DFT results

crystal  space group  functional  result
AgPO2F2  #15  r²SCAN  distance to the next valence band 0.09 eV
V2CrMn3  P4/mmm  r²SCAN  states at the Fermi level 0.33 per eV per atom